According to r²SCAN, K2BaTa2O7 (I4/mmm) (600 K) has a median free path (heat carriers) of 6.1 nm, a median speed (heat carriers) of 2.6 km/s and a median lifetime (heat carriers) of 2.3 ps. According to r2SCAN+U, Ba2FeSbO6 (Fm-3m) (300 K) has a median free path (heat carriers) of 35 nm, a median speed (heat carriers) of 3.3 km/s and a median lifetime (heat carriers) of 9.9 ps. According to r2SCAN+rVV10, AsP3 (Cm) (300 K) has a median free path (heat carriers) of 73 nm, a median speed (heat carriers) of 3.0 km/s and a median lifetime (heat carriers) of 22 ps. At the r2SCAN+rVV10 level, MgSiS3 (P2_1/m) (300 K) shows a median free path (heat carriers) of 35 nm, a median speed (heat carriers) of 3.2 km/s and a median lifetime (heat carriers) of 8.8 ps. According to r2SCAN+rVV10, ordered CrSe1.5S0.5 (P3m1) (600 K) has a median free path (heat carriers) of 49 nm, a median speed (heat carriers) of 2.8 km/s and a median lifetime (heat carriers) of 14 ps. At the r²SCAN level, α-gallium oxyhydroxide (600 K) shows a median free path (heat carriers) of 13 nm, a median speed (heat carriers) of 3.5 km/s and a median lifetime (heat carriers) of 3.4 ps. According to r²SCAN, Li4Ga3Si3O12Cl (P-43n) (at 300 K) has a median free path (heat carriers) of 83 nm, a median speed (heat carriers) of 2.9 km/s and a median lifetime (heat carriers) of 29 ps. At the r2SCAN+U level, spiroffite-type Co2Te3O8 (300 K) shows a median free path (heat carriers) of 25 nm, a median speed (heat carriers) of 2.1 km/s and a median lifetime (heat carriers) of 11 ps. At the r2SCAN+U level, cerium oxychloride (P4/nmm) (300 K) shows a median free path (heat carriers) of 11 nm, a median speed (heat carriers) of 2.5 km/s and a median lifetime (heat carriers) of 5.3 ps. According to r²SCAN, BaGd2PdO5 (P4/mbm) (600 K) has a median free path (heat carriers) of 3.7 nm, a median speed (heat carriers) of 2.4 km/s and a median lifetime (heat carriers) of 1.9 ps. At the r2SCAN+rVV10 level, Ba4HfS6 (R-3c) (at 300 K) shows a median free path (heat carriers) of 36 nm, a median speed (heat carriers) of 2.2 km/s and a median lifetime (heat carriers) of 13 ps. According to r²SCAN, LaGeSbO6 (P312) (at 600 K) has a median free path (heat carriers) of 13 nm, a median speed (heat carriers) of 3.0 km/s and a median lifetime (heat carriers) of 4.4 ps. According to r²SCAN, Zr3SnO8 (P-43m) (300 K) has a median free path (heat carriers) of 6.5 nm, a median speed (heat carriers) of 3.1 km/s and a median lifetime (heat carriers) of 1.9 ps. According to r²SCAN, cesium zirconate (Cmcm) (300 K) has a median free path (heat carriers) of 3.6 nm, a median speed (heat carriers) of 2.7 km/s and a median lifetime (heat carriers) of 1.2 ps. At the r2SCAN+U level, MnGeTeO6 (P312) (300 K) shows a median free path (heat carriers) of 41 nm, a median speed (heat carriers) of 3.4 km/s and a median lifetime (heat carriers) of 11 ps. According to r²SCAN, L12 TaIr3 (Pm-3m) (at 600 K) has a median free path (heat carriers) of 25 nm, a median speed (heat carriers) of 2.0 km/s and a median lifetime (heat carriers) of 13 ps. At the r²SCAN level, Ni4Ge3Si (P21/m) (at 300 K) shows a median free path (heat carriers) of 27 nm, a median speed (heat carriers) of 3.0 km/s and a median lifetime (heat carriers) of 8.0 ps. According to r2SCAN+U, FeOF (Pnma) (at 300 K) has a median free path (heat carriers) of 19 nm, a median speed (heat carriers) of 3.1 km/s and a median lifetime (heat carriers) of 6.1 ps. At the r²SCAN level, Sr2P2S6 (P2_1/c) (300 K) shows a median free path (heat carriers) of 38 nm, a median speed (heat carriers) of 2.4 km/s and a median lifetime (heat carriers) of 12 ps. At the r²SCAN level, Lu3CuO6 (P-1) (600 K) shows a median free path (heat carriers) of 37 nm, a median speed (heat carriers) of 2.7 km/s and a median lifetime (heat carriers) of 13 ps. At the r²SCAN level, barium gallate (Cmc2_1) (300 K) shows a median free path (heat carriers) of 35 nm, a median speed (heat carriers) of 2.4 km/s and a median lifetime (heat carriers) of 14 ps. According to r²SCAN, Na2Ho2B2TeO10 (P21/c) (at 600 K) has a median free path (heat carriers) of 14 nm, a median speed (heat carriers) of 2.7 km/s and a median lifetime (heat carriers) of 4.2 ps. At the r²SCAN level, strontium zirconate (Pnma) (600 K) shows a median free path (heat carriers) of 8.5 nm, a median speed (heat carriers) of 3.2 km/s and a median lifetime (heat carriers) of 2.6 ps. At the r2SCAN+rVV10 level, UP2S6 (P4_2/m) (600 K) shows a median free path (heat carriers) of 32 nm, a median speed (heat carriers) of 2.0 km/s and a median lifetime (heat carriers) of 12 ps.